crystal & symmetry & system & method & remark & formation energy [eV] \\
\hline
Mo$_2$Al & P-3m1, trigonal & neutral Mo vacancy (V$_{\mathrm{Mo}}$), 27-atom cell, Al-rich & PET-OMat-S (machine-learned potential) & - & 1.9 \\
MgHg$_2$Zn$_2$S$_5$ & R3m, rhombohedral & neutral Mg on the Zn site (Mg$_{\mathrm{Zn}}$) (site 2 of 2), 30-atom cell, from the pure elements & WC & doubtful: it includes the strain energy of another functional's geometry & -1.5 \\